We ran r²SCAN+rVV10 on YAlSe3 (Pm) and found that its volume is 28.0 Å³/atom.
When CaAuBi2 (P4/nmm) is calculated with r²SCAN+rVV10, the resistivity times mean free path along worst axis is 22.2 ×10⁻¹⁶ Ω m².
When PuZnPN (R-3m) is calculated with DFT-r2SCAN, the states at Fermi level with spin-orbit coupling is 0.52 per eV per atom.
We ran r²SCAN+rVV10 on Ba2NiSb2 (C2/m) and found that its mean Bader charge (Ba) is 1.26 e, its mean Bader charge (Ni) is -0.42 e and its mean Bader charge (Sb) is -1.05 e.
We ran DFT-r2SCAN on Cs3Mo2O7Br (P63/mmc) and found that its hole mass (in the ab plane) is 24 m_e.
When NaFe3Cl9 (Cc) is calculated with r²SCAN+U+rVV10, the net moment is 0.00 μB/atom.
When Ni5Ga3 (Cmmm) is calculated with DFT-r2SCAN, the energy of formation is -0.36 eV/atom.
We ran DFT-r2SCAN on Li3LuS3 (R-3) and found that its mean Bader basin volume (Li) is 3.6 Å³, its mean Bader basin volume (Lu) is 13.8 Å³ and its mean Bader basin volume (S) is 35.1 Å³.
When Cu2NiSnSe4 (P1) is calculated with DFT-r2SCAN, the electrons per atom (filled shells, Cu 3d) is 9.7, the band centre from the valence band top (filled shells, Cu 3d) is -2.11 eV, the electrons per atom (filled shells, Ni 3d) is 8.6, the band centre from the valence band top (filled shells, Ni 3d) is -2.58 eV, the electrons per atom (filled shells, Sn 5s) is 1.4 and the band centre from the valence band top (filled shells, Sn 5s) is -8.27 eV.
When RbAgB2Br8 (R-3) is calculated with DFT-HSE06, the computed band gap is 4.72 eV.
We ran r²SCAN shifted to the HSE06 gap on LiMgPO4 (Pnma) and found that its onset of direct absorption at 1 per μm is 8.51 eV, its computed onset above band gap is 0.91 eV, its onset of direct absorption at 10 per μm is 9.18 eV, its direct absorption at 589 nm is 0.00 per μm and its efficiency of an ideal solar cell 0.5 μm thick by direct absorption is 0.0 %.
We ran DFT-r2SCAN on SrLaIn4 (Imm2) and found that its energy of formation is -0.61 eV/atom.